Computed values

Formula, Space group, Functional, Remark, Result
Y3BO6 (110), "Pnma, no. 62", DFT-r2SCAN, -, ionization energy 6.05 eV
Sr3TiO5 (101), "P4/ncc, no. 130", DFT-r2SCAN, "on (101), C next to Sr, H to O", energy of CH4's fragments side by side in r2SCAN -0.40 eV
Hf15Ti7IrNbO48, "Cmm2, no. 35", r²SCANh, -, computed band gap 2.07 eV
Al2TeO6 (01-11), "P321, no. 150", DFT-r2SCAN, may be polar, surface energy 1.46 J/m²
La3NTe3 (100), "I4132, no. 214", DFT-r2SCAN, perhaps lowered by a distortion, surface energy 0.11 J/m²
In15IrV15SbO64, P1, DFT-r2SCAN, -, density 5.96 g/cm³; energy above competing phases 55 meV/atom; cohesive energy 5.26 eV/atom
Ag16Cd7MoSi8Te8Se24, "Cm, no. 8", r²SCAN+rVV10, -, density 5.67 g/cm³; energy above competing phases 104 meV/atom; cohesive energy 3.26 eV/atom; states at Fermi level 0.00 per eV per atom
Ba4InO (001), "Cmcm, no. 63", r²SCAN+rVV10, perhaps lowered by a distortion, surface energy 0.48 J/m²
KAg23YNi7F48, "P-1, no. 2", r²SCAN+U, -, bulk modulus 68 GPa
MoGaAl, "I41/amd, no. 141", DFT-r2SCAN, -, density 7.12 g/cm³; energy above competing phases 13 meV/atom; cohesive energy 4.28 eV/atom; states at Fermi level 0.13 per eV per atom
Zn2Ta2NF11, "C2/c, no. 15", DFT-HSE06, -, computed band gap 4.98 eV
Hf3TaSi6As2, "P-1, no. 2", OFR2, -, formation energy -0.59 eV per atom